{"compound": "KNaCu2Te2", "space_group": "P-3m1", "method": "PET-OMAD-S (machine-learned potential)", "average volume per atom [Å³/atom]": 26}
{"compound": "CdHgTe2", "space_group": "P4/mmm", "system": "1 + 1 superlattice", "method": "DFT-HSE06", "mean density of states in a window of roughly ±0.4 eV centred on EF [states/eV per atom]": 0.347}
{"compound": "C1 In2 N1 Sc6", "space_group": "P4/mmm, No. 123", "system": "superlattice period 1 + 1", "method": "MACE-MPA-0 (machine-learned potential)", "bulk modulus K [GPa]": 97}
{"compound": "Ba1 Ca2 Mg1", "space_group": "P4mm, No. 99", "method": "DFT-PBEsol", "elastic modulus C33 [GPa]": 17.85, "elastic modulus C44 [GPa]": 16.65, "ν (Hill average)": 0.285, "longitudinal wave speed cL in a polycrystal [km s⁻¹]": 3.356, "vt (polycrystal) [km s⁻¹]": 1.841, "Debye temperature from elastic constants [K]": 179.0}
{"compound": "Ge2SeTe", "system": "sheet, two layers, turned 180°, Se over a deeper Ge", "method": "rev-vdW-DF2", "interlayer binding energy of the bilayer [J/m²]": 0.385}
{"compound": "Ca1 Cu2 Ge2 La1 Si2", "space_group": "Amm2, No. 38", "system": "superlattice period 1 + 1", "method": "PET-OMat-S (machine-learned potential)", "modulus of rigidity (Hill average) [GPa]": 38.52, "E_VRH [GPa]": 98.88, "highest Γ-point phonon frequency of the simulation cell [1/cm]": 347.3, "ν (Hill average)": 0.283, "longitudinal wave speed cL in a polycrystal [km s⁻¹]": 4.817, "vt (polycrystal) [km s⁻¹]": 2.648}
{"compound": "Ti2CoSb", "space_group": "P21/m", "method": "DFT-HSE06", "computed E_gap [eV]": 0.0}
{"compound": "Cl2 Cr1 F1 In1", "space_group": "P4/mmm, No. 123", "method": "DFT-PBEsol", "bulk modulus K [GPa]": 53}
{"compound": "Au2 Cu4 Pd1", "space_group": "P-4m2, No. 115", "method": "WC", "mean density of states in a window of roughly ±0.4 eV centred on EF [states/eV per atom]": 0.313}
{"compound": "Al1 Sc2", "space_group": "P6_3/mmc, No. 194", "method": "rVV10", "remark": "doubtful: it includes the strain energy of another functional's geometry", "formation energy [eV atom⁻¹]": -0.3}
{"compound": "Ag1 Cd2 In2 Na1 S6", "space_group": "Pc, No. 7", "system": "superlattice period 2 + 2", "method": "DFT-PBEsol", "formation energy [eV atom⁻¹]": -0.6}
{"compound": "In3 Ir2", "space_group": "P-3m1, No. 164", "method": "OFR2", "computed E_gap [eV]": 0.0}